First-principles data

Compound & Symmetry & System & Theory & Density of states within about 0.4 eV of the Fermi level [states/eV per atom] \\
\hline
platinum sesquisulfide & R-3m, No. 166 & platinum-site rhodium (3-fold site), 1-in-12 replacement & HISS & 0.158 \\
Ga$_2$Zn$_6$Y & P4/mmm, No. 123 & - & HISS & 0.183 \\